- calcium fluoride (P4$_{2}$/mnm, #136): PBEsol cell parameter a 5.158 angstrom, cell parameter along the c axis 3.547 angstrom, density 2.747 g/cm3, ⟨d$_{NN}$⟩ 2.244 angstrom; vs measured: CaF2 (Fm-3m): density = 3.18 g/cm³ (natural)
- PdCoNi$_{2}$B$_{4}$ (palladium cobalt nickel boride) (Pm, #6): PBEsol volume 8 Å³ per atom
- intermetallic Ti$_{8}$PdAuZn$_{2}$ (I4/mmm, #139): PET-OMAD-S (machine-learned potential) volume 16 Å³ per atom
- Ca$_{4}$FeNi$_{2}$C$_{5}$ (calcium iron nickel carbide) (C2/m, #12), +3% biaxial strain in the (001) plane: HSE06 (remark: not the ground state) net magnetic moment μ 0.2 μ_B/atom
- SrMgO$_{4}$ (strontium magnesium oxide) (C2, #5): HSE06 volume 12 Å³ per atom
- Ba$_{2}$FeH$_{6}$ (barium iron hydride) (Fm-3m, #225): PBEsol compression modulus 47 GPa
- intermetallic CoIn$_{6}$ (P4/mmm, #123): AM05 calculated bandgap energy 0.0 eV
- TiCoSi (titanium cobalt silicide) (Pnma, #62), at 4 GPa: LDA calculated bandgap energy 0.0 eV
- Bi$_{3}$CuSiSe$_{7}$ (P6$_{3}$, #173): PET-MAD-S 1.6+D3(BJ) (machine-learned potential) compression modulus 29 GPa
- Hf$_{6}$CO$_{2}$ (P-31m, #162): PET-MAD-S 1.6 (machine-learned potential) compression modulus 155 GPa
- Hf$_{2}$ZnC (hafnium zinc carbide) (P6$_{3}$/mmc, #194): PET-OMat-S (machine-learned potential) lowest zone-center optical phonon frequency (negative if imaginary) 35.61 cm-1
- InGeO$_{3}$ (P-31m, #162): SevenNet-l3i5 (machine-learned potential) lowest zone-center optical phonon frequency (negative if imaginary) 72.80 cm-1
- VPbO2 (R-3m): PBEsol lowest zone-center optical phonon frequency (negative if imaginary) 33.13 cm-1
- TiRe$_{2}$S$_{4}$Se$_{2}$ (P3m1, #156), at 1 GPa: LDA calculated bandgap energy 0.0 eV
- HfSnSe$_{4}$ (hafnium tin selenide) (P-3m1, #164), +2% biaxial strain in the (0001) plane: r2SCAN+D3(BJ) lowest zone-center optical phonon frequency (negative if imaginary) 20.76 cm-1
- Li2CaPbCl6 (R3), -1.5% uniaxial strain along [0001]: r2SCAN+D3(BJ) calculated direct gap E$_{g}$,dir 4.575 eV
- HfCuGe (hafnium copper germanide) (P6$_{3}$/mmc, #194): PET-OMat-S (machine-learned potential) ΔE$_{f}$ -0.4 eV/atom
- CaNiSb$_{2}$ (calcium nickel antimonide) (P4/nmm, #129): r²SCAN calculated bandgap energy 0.0 eV
- SrAg2Sn3 (P6/mmm), on the lattice of SrAg2Al3: PBEsol+D3(BJ) calculated bandgap energy 0.0 eV
- intermetallic MgLi$_{3}$ (Pm-3m, #221): PET-OMat-S (machine-learned potential) (remark: without LO-TO splitting) highest Γ-point phonon frequency 333 cm-1
- α-PbO2 (Pbcn), +1.6% uniaxial strain along [001]: WC calculated bandgap energy 0.0 eV; vs measured: unstrained PbO2 (β, P42/mnm): optical gap = 1.7 eV
- C10H8N2 (P21/c), at 1.5 GPa: r2SCANh calculated bandgap energy 3.9 eV
- intermetallic Ti$_{4}$RuAu (P4/mmm, #123): r²SCAN density 8.408 g/cm3, ⟨d$_{NN}$⟩ 2.735 angstrom, cell parameter a 3.042 angstrom, cell parameter along the c axis 10.45 angstrom, average Au-site bond length (8 nearest neighbors) 2.851 angstrom
- intermetallic TiRhAgSn (F-43m, #216): LAK volume 18 Å³ per atom